DFT results

We ran one-shot HSE06 on r²SCAN+rVV10 orbitals and geometries on a substrate-free ZrO₂ film 12 cation layers thick, cut parallel to the (110) plane of the cubic Fm-3m crystal (symmetry-restricted, without adsorbates) (remark: this method missed its lab check; keeps its phase only while its symmetry is held; the k-mesh can miss a band edge) and found that its ionisation energy (from the bulk band edge, mean of both faces) is 6.31 eV. When the initial uptake of MoCl5 after the inhibitor aniline (100 Pa; a full layer wherever it stays) on bare W(110) versus amorphous Si3N4 with 4.3 NH2 and 4.3 NH per nm² (precursor at 10 Pa) is calculated with transition-state theory on rev-vdW-DF2//r²SCAN+rVV10 (no better than guessing on published processes) (remark: this method missed its lab check on sticking probabilities; first steps on ideal surfaces, not a film's selectivity; one patch of a glass that a learned potential made; the slab has a lower form; this approach missed its lab check on selectivity; uptake on Si3N4 may be too high; uptake on W(110) may be too high), the log10 of the uptake rate on W(110) over that on Si3N4 (250 °C) is 0.0 and the log10 of the uptake rate on W(110) over that on Si3N4 (400 °C) is 0.5. When an O atom (bonded to 2 Ga and 1 Zn at 1.80 to 2.18 Å) in amorphous 1:3:2 indium-gallium-zinc oxide (quenched structure 4, no defects) is calculated with DFT (r2SCAN) (remark: such values missed their lab check; a learned potential made the glass), the quadrupole coupling C_Q of ¹⁷O is 3.49 MHz and the field-gradient asymmetry η is 0.35. We ran transition-state theory on rev-vdW-DF2//r²SCAN+rVV10 (no better than guessing on published processes) on the initial uptake of pentakis(dimethylamido)tantalum after the inhibitor acetic acid (100 Pa; a layer with a one-molecule gap in each cell wherever it stays, which leaves SiOCH with none) on bare W(110) vs. methylated a-SiO₂ as a SiOCH model (2.8 nm⁻² Si-CH₃, 1.4 nm⁻² OH) (precursor pressure at the surface 10 Pa) (remark: this method missed its lab check on sticking probabilities; first steps on ideal surfaces, not a film's selectivity; one patch of a glass that a learned potential made; the slab may have a lower form; this approach missed its lab check on selectivity; uptake on W(110) is rough) and found that its log10 of the uptake rate on W(110) over that on SiOCH (150 °C) is -86.8, its log10 of the uptake rate on W(110) over that on SiOCH (250 °C) is -72.2 and its log10 of the uptake rate on W(110) over that on SiOCH (350 °C) is -62.0. We ran PBE0-D3(BJ)//ωB97X-D3(BJ) on the gas-phase reaction e + SnClBr₂ → SnClBr + Br⁺ + 2e (remark: not checked against measurements) and found that its thermochemical threshold energy at 0 K is 13.24 eV. We ran DFT (r2SCAN) on MgCu2 [Fd-3m] (remark: not checked against measurements) and found that its squared Drude plasma energy is 60.0 eV². We ran rev-vdW-DF2//r²SCAN+rVV10 on tetrakis(dimethylamido)hafnium adsorbed on a full inhibitor layer of trimethoxy(propyl)silane (bound by Si(nPr)(OMe)3 + H* → SiC5H13O2* + CH4O; 2.0 per nm²) on a-TiO₂ slab with 4.1 surface OH per nm² (surface cell area 1.46 nm²) (remark: not checked against measurements; one patch of a glass that a learned potential made) and found that its molecular adsorption energy (negative if bound) is -0.80 eV. We ran DFT (r2SCAN) on an O atom (bonded to 3 Ga; 2.41 Å from the defect) at an O vacancy holding one H (charge +1; as H on metal; the missing O was bonded to 4 Ga; nearest metals Ga at 1.8 Å, Ga at 2.0 Å, Ga at 2.2 Å, Ga at 2.2 Å and Ga at 3.3 Å) in non-crystalline In-Ga oxide of metal composition In:Ga = 1:2 (remark: such values missed their lab check; a learned potential made the glass) and found that its quadrupole coupling C_Q of ¹⁷O is 4.94 MHz and its field-gradient asymmetry η is 0.56.